First-principles data

transition-state theory on optB88-vdW//r²SCAN+rVV10 predicts that the reaction C3H9OSi* + H* → C3H10OSi at a full inhibitor layer of (dimethylamino)trimethylsilane (bound by SiMe3(NMe2) + H* → SiC3H9* + C2H7N; 2.0 per nm²) on β-Si₃N₄(0001) with mixed OH/NH termination (6.0 and 6.0 groups per nm², respectively) (supercell area of 1.50 nm²) (remark: r2SCAN+rVV10 missed its lab check on layers' densities and losses; no saddle was found; the product isn't quite the equation's; the slab has a lower form) has a log10 of net reaction events per site per second at 150 °C, disregarding competing reactions of -30.7, a log10 of net reaction events per site per second at 250 °C, disregarding competing reactions of -21.1, a log10 of net reaction events per site per second at 350 °C, disregarding competing reactions of -14.7 and a log10 of net reaction events per site per second at 450 °C, disregarding competing reactions of -10.1.
transition-state theory on optB88-vdW//r²SCAN+rVV10 predicts that tetrakis(tert-butoxo)hafnium adsorbed on a full inhibitor layer of acetic acid (bound by AcOH + OH* → C2H3O2* + H2O; 3.4 per nm²) on amorphous SiO2 with 4.1 OH per nm² (1.45 nm² cell) (remark: not checked against measurements; one patch of a glass that a learned potential made; the slab has a lower form; with estimated vibrations) has an Ea(molecular desorption, 250 °C) in the Arrhenius rate law of 1.53 eV, a 150 °C rate constant for desorption as the intact molecule, as log10(k/s⁻¹) of 4.6, a 250 °C rate constant for desorption as the intact molecule, as log10(k/s⁻¹) of 8.1 and a 350 °C rate constant for desorption as the intact molecule, as log10(k/s⁻¹) of 10.4.
HSE06 (partly with r²SCAN force constants) + T-matrix and Boltzmann transport predicts that Te on Sb's site in zinc-blende GaSb (F-43m) (charge +1, no free-carrier scattering, 1e20 defects/cm³) (remark: the same calculation in r2SCAN missed its lab check on dopants that give free carriers; the defect's scattering is probably a little low) has a κL (300 K, defect IFC perturbation only) of 36.5 W/m-K.
r²SCAN+rVV10 predicts that the etch step *AlI2 + *I → AlI3(g) (the Al is an adatom, and takes I from the terrace) on Al(111) with 3.6×10¹⁴ I/cm² on its terrace (cell area 1.10 nm²) (remark: not checked against measurements) has a product desorption energy of 1.82 eV.
B3LYP-D4/C-PCM predicts that the third intermediate in the aqueous cleavage of the Si-N bond of Si(NHSiH3)2(NH2)-NHSiH3 (a cluster model of silicon nitride) by acid hydrolysis with H3O⁺ (3 further explicit waters, etchant at 1 mol/L, associative path; at this point: adduct) has a Si-N bond distance (bond to the leaving group) of 2.036 Å, a silicon–oxygen distance in the new bond of 1.656 Å and an angle between the newly bound group and the leaving group at the reaction center of 90 °.
TASK gives missing O atom with N added, near the boundary of amorphous HfO₂ on amorphous InGaZn₄O₇ (depth in a-HfO₂ = 1.0 Å, relative to interface 1) (remark: one site in one model; shallow levels aren't counted; a nearby site is lower; a lower state of another sort isn't counted; includes a wider rearrangement of the stack) a most stable defect charge state with the Fermi energy at the amorphous InGaZn₄O₇ valence-band edge of 3 e and a most stable charge state when EF lies at the CBM of a-InGaZn₄O₇ of -1 e.
r2SCAN predicts that As on Si's site next to interstitial F in diamond cubic Si (Fd-3m) (charge 0, C3v symmetry, atom: the defect's F, with 1 Si as neighbours) has an on-site force constant along the stiffest axis (all other atoms fixed) of 12.0 eV/Å², an on-site force constant along the intermediate principal axis (all other atoms fixed) of 4.61 eV/Å² and an on-site force constant along the softest direction (all other atoms fixed) of 4.54 eV/Å².
LC-ωPBE-D3(BJ)/SMD//B3LYP-D4 gives Si-Si bond cleavage in Si(OH)₃-SiH₃ (a cluster model of silicon) by HF in aqueous solution (with 4 extra explicit water molecules and 1 M etchant, via an associative route) (remark: this method missed its lab check) an effective activation Gibbs energy at 25 °C (maximum rise above the lowest preceding minimum, reactants included) of 86.3 kJ/mol and a decadic logarithm of the Eyring–Polanyi rate per bond in s⁻¹ at 25 °C with etchant at 1 mol dm⁻³ of -2.3.